Simulation summary

When InGaAlAs3 in P3m1 is calculated with r2SCAN+D3(BJ), the elastic constant C33 is 153.0 GPa, the elastic constant C44 is 30.45 GPa, the Poisson's ratio (Hill average) is 0.272, the Vickers hardness (empirical estimate) is 5.741 GPa, the longitudinal speed of sound in a polycrystal is 4.947 km/s and the transverse speed of sound in a polycrystal is 2.769 km/s.